DFT results

Cr2Pt8P (P4/mmm, tetragonal) / DFT-r2SCAN / density of states at the Fermi level with spin-orbit coupling: 0.82 per eV per atom / cohesive energy including spin-orbit coupling: 5.05 eV atom⁻¹
La3Au2Ge2 (C2/m, monoclinic) / DFT-r2SCAN / density of states at the Fermi level with spin-orbit coupling: 0.85 per eV per atom